At the DFT (r2SCAN) level, P on N's site at the threading screw (c-type) dislocation in AlN (space group P63mc) (Burgers vector [0001], line along [0001], lowest core structure found, one defect per 10.0 Å of line) shows a distance between phosphorus and its closest atom in the bulk, charge 0 of 2.19 angstrom, a Löwdin charge of P in the bulk, charge state 0 of -0.51 e and a defect-induced volume change upon relaxation in the bulk, charge 0 of 15.2 Å³.

At the HSEsol level, B on Mg's site next to Li on Mg's site in MgO (space group Fm-3m) (in its lowest form at each charge) (remark: the supercell may bias an open shell's anisotropy; not checked against measurements) shows a lowest (most negative or least positive) strain derivative of the formation energy among defect orientations, (001) biaxial tension, charge state +1, Fermi level at the valence band maximum of -21 meV/%, an upper bound over defect orientations of the formation energy change per unit tensile biaxial strain in the (001) plane, charge +1, Fermi level at VBM of -15 meV/%, a strain sensitivity of the defect formation energy under [110] uniaxial tensile stress, signed minimum over orientations (q = +1, Fermi level at VBM) of -38 meV/% and a strain coefficient of the formation energy (tension positive) for uniaxial loading along [110] with free lateral relaxation, most positive over orientations, charge +1, Fermi level at EV of 23 meV/%.

At the PBE0-D3(BJ)//ωB97X-D3(BJ) level, the gas-phase dissociative ionization e⁻ + IrCp(CO)(thf) → IrCp(CO)⁺ + THF + 2 e⁻ (thf: tetrahydrofuran) (remark: not checked against measurements) shows a thermochemical threshold Eth(0 K) of 8.02 eV.

At the HSE06 ΔSCF on r2SCAN geometries level, an O atom (neighbours Zn at 2.03 Å (which has 4 O), In at 2.10 Å (5 O), Zn at 2.17 Å (5 O), In at 2.17 Å (6 O); 3.36 Å from the defect) at an O vacancy (charge 0; the missing O was bonded to 2 In and 2 Zn; nearest metals Zn at 1.4 Å, In at 1.8 Å, Zn at 1.9 Å, In at 2.5 Å and In at 3.5 Å) in amorphous indium gallium zinc oxide with an atomic ratio of In:Ga:Zn = 2:1:3 (remark: not checked against measurements; a learned potential made the glass) shows a core-electron binding energy shift ΔCEBE of O 1s from the O mean in the defect-free film of -0.36 eV.